First-principles data

formula & symmetry & system & functional & result \\
\hline
LiV6O7 & R-3 & - & r²SCAN & shear modulus 97 GPa; Young's modulus 247 GPa \\
Ga-jadeite (NaGaSi$_{2}$O$_{6}$) & - & - & r²SCAN & magnetic moment 0.00 μB/atom \\
NiPt3Si4 & Pmn21 & interstitial H & r²SCAN & change of the cell's net moment with one H atom added 0.00 μB \\
NaBiTiO$_{4}$ & Pbcm & - & HSE06 & calculated least direct gap 3.98 eV \\